{"formula": "tetragonal FeIrPt₆", "sg": "#139", "xc": "DFT-r2SCAN", "shear modulus μ [GPa]": 106, "Young's modulus [GPa]": 282, "lateral contraction ratio ν": 0.33, "crystallographic density Dx [g/cm³]": 19.9, "bulk modulus of elasticity [GPa]": 269, "universal anisotropy index A^U": 0.31}
{"formula": "tetragonal Rh₂NbAl", "sg": "#123", "xc": "DFT-r2SCAN", "shear modulus μ [GPa]": 114, "Young's modulus [GPa]": 293, "lateral contraction ratio ν": 0.29, "crystallographic density Dx [g/cm³]": 9.37, "bulk modulus of elasticity [GPa]": 228, "universal anisotropy index A^U": 0.20}